Simulation summary

1. SnSi5C2 [P-42m]: PBE (remark: doubtful: the cell and its end members may not have kept one structure) alloy formation enthalpy from the P$\bar{4}$3m parent compounds Sn$_{3}$Si$_{5}$ and Si$_{5}$C$_{3}$ 236.8 meV atom⁻¹